Computed values

Crystal & System & Functional & Remark & Bond dissociation energy at 0 K [eV] \\
\hline
gas-phase dissociation Y(NH2)(OEt)2 → Y(OEt)2 + NH2 & - & B2GP-PLYP-D3(BJ)//ωB97X-D3(BJ) & not checked against measurements & 3.97 \\
gas-phase dissociation BMe2(dmp) → BMe(dmp) + CH3 & dmp: 3-dimethylaminopropyl & r2SCAN-D4//ωB97X-D3(BJ) & not checked against measurements & 3.65 \\
the gas-phase dissociation MoCpBr2 → MoBr2 + Cp & - & CCSD(T)//ωB97X-D3(BJ) & not checked against measurements & 4.03 \\
MgH(NiPr2) → MgH + NiPr2 (gas phase) & - & r2SCAN-D4//ωB97X-D3(BJ) & not checked against measurements & 2.83 \\
the gas-phase dissociation MoCl5(py) → MoCl5 + pyridine & py: pyridine & ωB97M-V//ωB97X-D3(BJ) & not checked against measurements & 1.11 \\
Cl atom loss from gaseous NbCl5(C2H4) to form NbCl4(C2H4) & - & PBE0-D3(BJ)//ωB97X-D3(BJ) & not checked against measurements & 2.81 \\
gas-phase dissociation NbF4(OtBu) → NbF3(OtBu) + F & - & PBE0-D3(BJ)//ωB97X-D3(BJ) & not checked against measurements & 5.29 \\
the gas-phase dissociation BCl2(NC4H8) → BCl(NC4H8) + Cl & ligand: pyrrolidino & ωB97M-V//ωB97X-D3(BJ) & not checked against measurements & 5.31 \\
gas-phase dissociation MoO2H(iPr-amd) → Mo(O)H(iPr-amd) + O & iPr-amd: N,N'-diisopropylacetamidinato & PBE0-D3(BJ)//ωB97X-D3(BJ) & not checked against measurements; a ground state's spin is unsure & 6.14 \\
gas-phase dissociation AlMe2(StBu) → AlMe2 + StBu & - & CCSD(T)//ωB97X-D3(BJ) & not checked against measurements & 4.02 \\
gas-phase dissociation MnCp(CO)(CNMe) → Mn(CO)(CNMe) + Cp & CNMe: methyl isocyanide & B2GP-PLYP-D3(BJ)//ωB97X-D3(BJ) & not checked against measurements; a ground state's spin is unsure; spin-contaminated & 3.54 \\
the gas-phase dissociation ZrH(iPr)3 → ZrH(iPr)2 + iPr & - & ωB97M-V//ωB97X-D3(BJ) & not checked against measurements & 2.75 \\
gas-phase dissociation AsMe2(NEtMe) → AsMe(NEtMe) + CH3 & - & B2GP-PLYP-D3(BJ)//ωB97X-D3(BJ) & not checked against measurements & 2.52 \\
the gas-phase dissociation Ge(OH)(iPr-amd) → Ge(OH) + iPr-amd & iPr-amd: N,N'-diisopropylacetamidinato & PBE0-D3(BJ)//ωB97X-D3(BJ) & not checked against measurements & 3.68 \\
gas-phase dissociation CrO2(OH)(OiPr) → CrO2(OH) + OiPr & - & r2SCAN-D4//ωB97X-D3(BJ) & not checked against measurements; the double hybrid and the other functionals disagree & 3.47 \\
the gas-phase dissociation LaCl3(NMe3) → LaCl2(NMe3) + Cl & - & r2SCAN-D4//ωB97X-D3(BJ) & not checked against measurements & 5.60 \\
the gas-phase dissociation WOCl4(py) → WOCl3(py) + Cl & py: pyridine & ωB97M-V//ωB97X-D3(BJ) & not checked against measurements & 2.29 \\
the gas-phase dissociation YH(OiPr)2 → Y(OiPr)2 + H & - & PBE0-D3(BJ)//ωB97X-D3(BJ) & not checked against measurements & 2.74 \\
Fe(CO)3·NC5H5 → Fe(CO)3 + NC5H5 (gas phase) & py: pyridine & B2GP-PLYP-D3(BJ)//ωB97X-D3(BJ) & not checked against measurements; spin-contaminated & 1.02 \\
gas-phase dissociation Zr(OMe)4(NCMe) → Zr(OMe)3(NCMe) + OCH3 & NCMe: acetonitrile & B2GP-PLYP-D3(BJ)//ωB97X-D3(BJ) & not checked against measurements & 4.25 \\
gas-phase dissociation AsMe2(NEt2) → AsMe2 + NEt2 & - & ωB97M-V//ωB97X-D3(BJ) & not checked against measurements & 2.35 \\
gas-phase dissociation CoCp(SMe2) → Co(SMe2) + Cp & - & ωB97M-V//ωB97X-D3(BJ) & not checked against measurements; a ground state's spin is unsure & 3.73 \\
the gas-phase dissociation NbF4(NCO) → NbF3(NCO) + F & - & CCSD(T)//ωB97X-D3(BJ) & not checked against measurements & 5.22 \\
Br atom loss from gaseous TaCl4Br to form TaCl4 & - & CCSD(T)//ωB97X-D3(BJ) & not checked against measurements & 2.91 \\
AsH2(NiPr2) → AsH2 + NiPr2 (gas phase) & - & CCSD(T)//ωB97X-D3(BJ) & not checked against measurements & 2.18 \\
gas-phase dissociation ScEt2(NH2) → ScEt2 + NH2 & - & B2GP-PLYP-D3(BJ)//ωB97X-D3(BJ) & not checked against measurements & 4.48 \\
gas-phase dissociation IrCp(CO)(thf) → IrCp(CO) + THF & thf: tetrahydrofuran & ωB97M-V//ωB97X-D3(BJ) & not checked against measurements; a ground state's spin is unsure & 1.16 \\
gas-phase dissociation MgCl(NEt2) → MgCl + NEt2 & - & CCSD(T)//ωB97X-D3(BJ) & not checked against measurements & 3.13 \\
gas-phase dissociation SiCl3(hmds) → SiCl2(hmds) + Cl & hmds: bis(trimethylsilyl)amido & r2SCAN-D4//ωB97X-D3(BJ) & not checked against measurements & 4.49 \\
the gas-phase dissociation SeCl(OSiMe3) → SeCl + OSiMe3 & - & ωB97M-V//ωB97X-D3(BJ) & not checked against measurements & 2.81 \\
the gas-phase dissociation YCl2(NiPr2) → YCl2 + NiPr2 & - & r2SCAN-D4//ωB97X-D3(BJ) & not checked against measurements & 3.74 \\
the gas-phase dissociation Cr(CO)4(CNMe) → Cr(CO)4 + CNMe & CNMe: methyl isocyanide & r2SCAN-D4//ωB97X-D3(BJ) & not checked against measurements & 2.03 \\